Calculated properties

r²SCAN+rVV10 with HSE06 band edges run on bcc Ra(100)/tetragonal Ba₃SiO₅(001) stack (remark: this method failed a lab check: a barrier's change between two metals on one substrate) finished: Ec − EF at the interface = 1.51 eV, EF − Ev at the interface = 3.43 eV
r²SCAN with HSE06 band edges run on NbN/diamond(001) interface (remark: this method failed its lab check) finished: Ec − EF at the interface = 4.24 eV, EF − Ev at the interface = 1.06 eV
r²SCAN with HSE06 band edges run on Ti₃Pt₅/InAlAs₂(110) interface (remark: this method failed its lab check) finished: Ec − EF at the interface = 0.49 eV, EF − Ev at the interface = 0.88 eV
r²SCAN+rVV10 with HSE06 band edges run on cubic FeNi₃(111)/rhombohedral InF₃(0001) stack (remark: this method failed a lab check: a barrier's change between two metals on one substrate) finished: Ec − EF at the interface = 0.23 eV, EF − Ev at the interface = 6.21 eV
r²SCAN with HSE06 band edges run on Cr₃Ga/Si(111) interface (remark: this method failed its lab check) finished: Ec − EF at the interface = 0.35 eV, EF − Ev at the interface = 0.77 eV
r²SCAN+rVV10 with HSE06 band edges run on Ni(111)/Nb₂O₅(110) finished: Ec − EF at the interface = 1.10 eV
r²SCAN with HSE06 band edges run on ZrAl3 on SiGe(110) (remark: this method failed its lab check) finished: Ec − EF at the interface = 0.29 eV, EF − Ev at the interface = 0.75 eV
r²SCAN with HSE06 band edges run on Mg₂Cu/GaN(101̄0) interface (remark: this method failed its lab check) finished: Ec − EF at the interface = 1.35 eV, EF − Ev at the interface = 1.80 eV